First-principles data

* Ba2SrYSe4 in P2/m: r²SCAN+rVV10 plasma energy ħω_p 3.19 eV, RMS Fermi velocity 6.85 ×10⁵ m/s, ρ0λ product 33.4 ×10⁻¹⁶ Ω m², minimum plasma frequency 2.99 eV, plasma frequency along the direction where it is highest 3.36 eV, ρ0λ along the best axis 30.9 ×10⁻¹⁶ Ω m²
* Mg5WRh6 in Immm: r2SCAN elastic stiffness C44 88.9 GPa, elastic stiffness C55 64.8 GPa, elastic stiffness C66 83.8 GPa